Simulation summary

formula, space group, case, functional, remark, result, expt.
iron tetraboride, "Pnnm, No. 58", "Cr at the Fe position, sublattice concentration 1/8", DFT (r2SCAN), -, mean density of states in a window of roughly ±0.4 eV centred on E_F 0.308 states/eV per atom, -
lithium aluminum oxide, "I4_1/amd, No. 141", "neutral Al vacancy defect, 40-atom supercell", DFT (r2SCAN), -, net spin magnetization integrated over the cell 3 μ_B; largest atomic spin magnetic moment 0.589 μ_B, -
Hf3Ge2, "P4/mbm, No. 127", "In at the Ge position, sublattice concentration 1/12", DFT (r2SCAN), -, mean density of states in a window of roughly ±0.4 eV centred on E_F 0.626 states/eV per atom, -
L12 Fe3Pt, "Pm-3m, No. 221", -, DFT (r2SCAN), -, magnetization M 2.3 Bohr magnetons per atom, "saturation moment per atom 2.2 μB (Cu3Au (L1_2) type, ordered, extrapolated to 0 K, magnetization)"
Sc4Pt2AgZn, "R-3m, No. 166", -, optPBE-vdW, doubtful: it includes the strain energy of another functional's geometry, ΔE_f -0.8 eV/atom, -
Tl2MnCl2Br4, "I4/mmm, No. 139", "(101) surface, slab thickness = 11.4 Å", DFT-PBEsol, -, magnetization M 0.3 Bohr magnetons per atom, -
Zr3N2, "Immm, No. 71", -, BEEF-vdW, -, atomic volume 15 Å³/atom, -
Y5SbSe4, "C2/m, No. 12", "Br at the Se position (site 2 of 2), sublattice concentration 1/20", DFT-PBEsol, doubtful, substitutional energy 1.5 eV, -
FeNb2O6, C2/m, "(010) surface, 5.6 Å film", HSEsol, -, largest atomic spin magnetic moment 3.578 μ_B, -
U2O2Te, "I4/mmm, No. 139", -, DFT (r2SCAN), doubtful, mean density of states in a window of roughly ±0.4 eV centred on E_F 0.564 states/eV per atom; near-E_F spin polarization 99.76 %, -
Sr2GeAsSb, "P-1, No. 2", "Au at the Ge position, sublattice concentration 1/6", DFT-PBEsol, -, substitutional energy -0.6 eV, -
ZrTiV2Mo4N8, "C2/m, No. 12", -, DFT (r2SCAN), -, density ρ 7.750 g/cm^3; mean nearest-neighbour distance 2.124 Å; unit cell dimension a 9.861 Å; lattice parameter b 5.736 Å; c-axis lattice parameter 7.440 Å; conventional-cell β 131.4 deg, -